When Ta4Nb4MnFe (Cmmm) is calculated with r²SCAN, the a-axis lattice constant is 4.489 Å, the cell parameter along the b axis is 16.24 Å, the c is 4.491 Å, the density ρ is 12.24 g/cm3, the mean NN distance is 2.732 Å and the shortest Fe nearest-neighbour distance is 2.698 Å.

We ran HSE06 on Ba2ZnO3 (C2/c, monoclinic) and found that its theoretical minimum vertical band gap is 4.424 eV.

We ran HSE06 on Ir2CuZn (P4mm, tetragonal) and found that its Debye characteristic temperature from elastic data is 351.8 K.

When CoBi2O6 (P-31m) (+2.4% uniaxial strain along [0001], other dimensions held) is calculated with SevenNet-l3i5 (machine-learned potential), the min. optical phonon freq. at Γ (imag. as negative) is 44.22 cm-1.